First-principles data

crystal  symmetry  theory  magnetic moment [μB per atom]
ZnSb2O4  P42/mbc  r2SCAN+rVV10  0.00
SnTiPb2O6  I4mm  HSE06 hybrid DFT  0.00
Bi2YLuO6  R3  r2SCAN meta-GGA  0.00
Ca5Sb2O2  I4/mmm  HSE06 hybrid DFT  0.00
CaZn2As2  P-3m1  HSE06 hybrid DFT  0.00
Ga7Nb2C  R-3m  r2SCAN meta-GGA  0.00
HgPb2Br6  R-3  optB86b-vdW  0.00
ScHO  P21/c  r2SCAN meta-GGA  0.00